compound & system & functional & remark & result \\
\hline
bare Ru(0001) & tricarbonyl(trimethylenemethane)ruthenium adsorbed on a full inhibitor layer of ethanethiol (bound by EtSH → C2H5S* + ½ H2; 6.3 per nm²), less one molecule per cell,, 1.57 nm² cell & transition-state theory on optB88-vdW//r2SCAN+rVV10 & not checked against measurements; with estimated vibrations & log10 k_des (k_des in s⁻¹) for desorption of the intact molecule at 150 °C 12.5 \\
methylated amorphous SiO2 with 2.8 Si-CH3/nm² and 1.4 OH/nm² (model of SiOCH) & pentakis(dimethylamido)tantalum adsorbed on a full inhibitor layer of (dimethylamino)trimethylsilane (bound by SiMe3(NMe2) + H* → SiC3H9* + C2H7N; 0.7 per nm²), 1.45 nm² surface unit cell & transition-state theory on optB88-vdW//r2SCAN+rVV10 & not checked against measurements; one patch of a glass that a learned potential made; the slab may have a lower form; with estimated vibrations & log10 k_des (k_des in s⁻¹) for desorption of the intact molecule at 150 °C 7.7; log10 k_des (k_des in s⁻¹) for desorption of the intact molecule at 250 °C 10.0; log10 k_des (k_des in s⁻¹) for desorption of the intact molecule at 350 °C 11.5 \\
amorphous Si3N4 with 4.3 NH2 and 4.3 NH per 100 Å² of surface & tricarbonyl(trimethylenemethane)ruthenium adsorbed on a full inhibitor layer of methanesulfonic acid (bound by MeSO3H + NH2* → CH3SO3* + NH3; 3.4 per nm²), 1.16 nm² surface unit cell & transition-state theory on rev-vdW-DF2//r2SCAN+rVV10 & not checked against measurements; one patch of a glass that a learned potential made; the slab has a lower form; with estimated vibrations & log10 k_des (k_des in s⁻¹) for desorption of the intact molecule at 150 °C 12.4 \\
a-Al2O3 with a surface OH coverage of 7.2 per nm² & MoF6 adsorbed on a full inhibitor layer of butylphosphonic acid (bound by BuPO3H2 + OH* → PC4H10O3* + H2O; 5.4 per nm²), 1.11 nm² surface unit cell & transition-state theory on r2SCAN+rVV10 & not checked against measurements; one patch of a glass that a learned potential made; the reference layer relaxed to a lower form; the slab has a lower form; with estimated vibrations & log10 k_des (k_des in s⁻¹) for desorption of the intact molecule at 250 °C 12.9 \\